Simulation summary

Calculations on N(CH3)3 loss from AlH3(N(CH3)3)* to give AlH3* + N(CH3)3* on molybdenum (110) with optB88-vdW//rev-vdW-DF2 (remark: the same calculation in rev-vdW-DF2 missed its lab check; the barrier may be too low, as DFT didn't follow the whole path; it probably has a faster way to split) yield an activation barrier from the adsorbed reactant of 1.38 eV and an energy of the transition state relative to the gas-phase reactant of -2.04 eV. With r²SCAN+rVV10//rev-vdW-DF2, we obtain for the reaction SiH3Cl* → SiH3* + Cl* on Si-terminated NiSi2(111) precovered with 3.3 (EtCp) per nm² (1.54 nm² cell) (remark: the same calculation in rev-vdW-DF2 missed its lab check on clean surfaces' barriers; the layer has a lower arrangement that the search missed; the barrier may be too high, as the path starts above the reactants' lowest state; the surface itself rearranges; the search may have missed a lower arrangement of the layer) an activation barrier from the adsorbed reactant of 1.57 eV and an energy of the transition state relative to the gas-phase reactant of 1.23 eV.